First-principles data

With PET-OMat-S (machine-learned potential), we obtain for Ac₂SeSBr₂ in P4̄m2 a G_Hill of 12.16 GPa, an isotropic Young's modulus in the Voigt–Reuss–Hill (VRH) scheme of 33.37 GPa, a stiffness matrix element C11 of 59.24 GPa, a stiffness matrix element C12 of 51.32 GPa, a stiffness matrix element C13 of 23.21 GPa and a stiffness matrix element C33 of 77.36 GPa.
Calculations on Sn2S3Te in P-3m1 (+1% biaxial strain in the (0001) plane, other dimensions held) with rVV10 yield a lowest q = 0 optical phonon frequency ν_opt (minus sign if imaginary) of 54.05 cm⁻¹.
Calculations on Ti₂Ru₃RhAl₂ in I4̄m2 with HSE yield a theoretical energy band gap of 0.0 eV.
With r²SCAN, we obtain for ordered Sn₀.₈Ge₀.₂Se in I4 a directionally averaged hole effective mass (harmonic mean) of 0.237 m_0.
Calculations on MoZr2C3 in P3m1 with PBEsol+DMFT yield a highest long-lived on-site d-electron moment in the paramagnetic (PM) phase of 0.215 Bohr magnetons, a highest instantaneous on-site magnetic moment of the d electrons of 1.729 Bohr magnetons and a quasiparticle mass enhancement factor m*/mb of 1.079.
Calculations on FeCoS₂ in P4̄m2 with r²SCAN (remark: doubtful: it includes the strain energy of another functional's geometry) yield an excess enthalpy over a mechanical mixture of P4/nmm FeS and P4/nmm CoS of -31.52 meV/atom.
Calculations on AuPd2 in I4/mmm with GGA-PBEsol yield a lowest q = 0 optical phonon frequency ν_opt (minus sign if imaginary) of 100.8 cm⁻¹.
With rev-vdW-DF2, we obtain for HfPt2S4Se2 in P-3m1 an effective mass of electrons of 0.58 m_0.
With r²SCAN, we obtain for K₂Mg₂PAs in P4mm a cell volume per atom of 26 Å³/atom.
Calculations on BiN₂F₅ in Immm with r2SCAN+D3(BJ) yield a lowest q = 0 optical phonon frequency ν_opt (minus sign if imaginary) of 45.35 cm⁻¹.
Calculations on 2H delafossite CuAlO₂ ((112̄0) in-plane biaxial strain of +2%) with PET-OMat-S (machine-learned potential) yield an E(ε) − E(0) of 10.80 meV/atom and a ⟨σ∥⟩ (tension positive) of 8.154 GPa.
With vdW-DF3-opt2, we obtain for SnSi₄O₉ in C2 a cell volume per atom of 11 Å³/atom.
Calculations on Nb₃Co₂Cu in P3̄m1 with GGA-PBEsol yield a bulk modulus K of 201 GPa.
Calculations on AgMgCuSe₂ in P2/c with r2SCAN+SOC yield a theoretical minimum vertical band gap of 1.990 eV.
With GGA-PBEsol, we obtain for TiAgZnIn in P4mm an intrinsic resistivity at 300 K of 20 μΩ-cm.
With HSEsol, we obtain for HfZrTiN₂ in R3m a DOS within ~0.2 eV of EF of 0.257 states/eV per atom.
Calculations on V₂Nb₅ in R3̄m with GGA-PBEsol yield a lowest q = 0 optical phonon frequency ν_opt (minus sign if imaginary) of 104.5 cm⁻¹.
With r²SCAN, we obtain for AgSn in P2₁/m a theoretical energy band gap of 0.0 eV.
Calculations on La₂AuSi in Pmmm with r2SCAN+SOC yield a cell volume per atom of 26 Å³/atom.
With PBEsol+DMFT, we obtain for LiRuBi₂O₆ in R3 (remark: not the ground state) a theoretical energy band gap of 0.7 eV.
With r2SCAN+rVV10, we obtain for CuAl3P2Se2 in P-4m2 (on the lattice of CuGa3P2Se2) a theoretical minimum vertical band gap of 1.178 eV.
With PBEsol+SOC, we obtain for Pt4Au in C2/m a theoretical energy band gap of 0.0 eV.
With GGA-PBEsol, we obtain for Cs3NaMoWO8 in P3m1 (+1% biaxial strain in the (0001) plane, other dimensions held) an E(ε) − E(0) of 0.776 meV/atom and a ⟨σ∥⟩ (tension positive) of 0.606 GPa.
Calculations on Sc2Y in P6/mmm with OFR2 yield a cell volume per atom of 27 Å³/atom.